DFT results

[SCAN] CsCl-type LaHg (space group Pm-3m) (remark: doubtful): density of states within about 0.4 eV of the Fermi energy = 0.969 states/eV per atom
[PBEsol] MgGeFe₄O₈ (space group F4̄3m), V(O)⁰ defect (next to 1 Ge), 28-atom simulation cell, with respect to the elemental phases: formation energy E_f = 3.30 eV